Computed values

## the transition state for diffusion of S into the Al/Ni-terminated NiAl(110) surface, 1.4 S atoms/nm², between its most stable site on the surface and that 2.15 to 4.3 Å deep
rev-vdW-DF2 results
remark: the saddle leads to a state with a displaced host atom
d_min(S–Ni): 2.14 angstrom

## aqueous [Hf(C2O4)2(H2O)4], square antiprismatic, singlet, ligand bound by 4 carboxyl O; ligand, in any protonation state: oxalate
ωB97M-V/SMD//B3LYP-D4 with no outer waters results
lowest Wiberg bond index (WBI) among the Hf–carboxyl O bonds: 0.48
largest Wiberg bond index between Hf and a carboxyl O of the ligand: 0.53
minimum Hf–water Wiberg bond order: 0.35
largest Hf–O(water) Wiberg bond index: 0.36